Computed values

Crystal, Space group, Theory, Density [g/cm3], E_compound − E_competing phases [meV per atom], Crystal binding energy relative to isolated atoms [eV/atom]
lithium osmium oxide (Li4Os2O7), "P-1, #2", r2SCAN, 6.60, 31, 4.92